Simulation summary

Calculations on hexagonal Co3Ge2Hf3Si [P-6, no. 174] with GGA-PBEsol yield a net magnetization of 0.04 μ_B/atom.
With DFT-LDA, we obtain for In3AlP3As [P3m1] (+0.75% uniaxial strain along [0001]) a conduction-band effective mass of 0.04 m_e.